DFT results

Ca₃PtSi₃ [C2/m]
functional: DFT-r2SCAN
E_form: -0.79 eV/atom

Au4GaSn5 [Immm]
functional: DFT-r2SCAN
E_form: -0.06 eV/atom

CuNb2Te4 [Pm]
functional: DFT-r2SCAN
E_form: -0.45 eV/atom

Cu2HfSe3 [C2/m]
functional: DFT-r2SCAN
E_form: -0.86 eV/atom